Computed values

Within HSE06, Al-on-Si substitution near the SiO2/polar Al0.25Ga0.75N interfaces (a-SiO2/Al0.25Ga0.75N(000-1) N-face, interface 2, 3.8 Å into the a-SiO2, site bonded to 4 O) (remark: one site in one model; this method missed its lab check) is found to have a thermodynamic charge-state transition energy (0/-1) from the valence band top of Al0.25Ga0.75N of 0.43 eV, an energy from the 0/-1 defect transition level up to the Al0.25Ga0.75N CBM of 3.29 eV, a thermodynamic charge-state transition energy (0/-1) measured from the valence band top of amorphous SiO2 of 1.27 eV and a CTL (0/-1) depth below the a-SiO2 CBM of 6.20 eV.